Simulation summary

| crystal | space group | theory | enthalpy of formation [eV/atom] |
|---|---|---|---|
| CuMgPt2O6 | Cmmm | DFT (r2SCAN) | -1.2 |
| C20H36N2O4 | P-1 | r²SCAN+rVV10 | -0.3 |
| CdV2O4 | I41/a | r²SCAN+U | -2.2 |
| Y5AgGa4 | P4/mmm | DFT (r2SCAN) | -0.6 |
| Bi2Ti2O7 | C2/m | DFT (r2SCAN) | -2.4 |
| RbTi4O8 | Cm | r²SCAN+U | -3.2 |
| CeUCl6 | P-6 | r²SCAN+U | -2.5 |
| Cu(H3PO4)2(H2PO4)2 | P-1 | r²SCAN+rVV10 | -1.7 |
| C12H7FO3 | P-1 | r²SCAN+rVV10 | -0.3 |
| Sr2Pt | Fm-3m | DFT (r2SCAN) | -0.7 |
| Au4Zn3 | I4/mmm | DFT (r2SCAN) | -0.2 |
| Rb4SiTe4 | P4_2/nmc | r²SCAN+rVV10 | -1.0 |